{"formula": "clean W(110)", "case": "Sn atom (bonded to 4 N, and to 3 W of the surface) of intact adsorbed Sn(NMe2)4, coverage 0.88 per nm²", "xc": "r2SCAN+rVV10", "remark": "at best metastable, as a reacted form is lower", "shortest bond length Sn-N [Å]": 2.07, "longest bond length Sn-N [Å]": 2.28, "shortest bond length Sn-W (to the surface) [Å]": 2.94, "longest bond length Sn-W (to the surface) [Å]": 3.40, "height above the adsorbate-free surface's top heavy atom [Å]": 2.6}